First-principles data

formula; system; method; remark; work function [eV]
NbS2Se2W; sheet; revPBE; doubtful; 5.64
ZrTiSe4 (zirconium titanium selenide); sheet, both in-plane lattice constants changed by -1%; HSEsol; doubtful: the k-mesh, or the interpolation on it, may be too coarse; 5.38
AlVSe4 (aluminum vanadium selenide); sheet, both in-plane lattice constants changed by -0.75%; PBEsol; -; 5.47
HfZrVSe6 (hafnium zirconium vanadium selenide); sheet; PBEsol; doubtful; 5.54
PbSnSe3 (lead tin selenide); sheet, in-plane uniaxial ε = -1.2%, ⊥ shortest lattice translation; r2SCAN+rVV10; doubtful; 6.08
SnGa2Te4 (tin gallium telluride); sheet; HSE06; doubtful: this k-mesh is coarse for a metal; 5.14
VSn2S6; sheet, -1% biaxial strain in its plane; PBE; doubtful; 5.81
TaSe2; sheet, on the lattice of VSe2; LDA; -; 5.08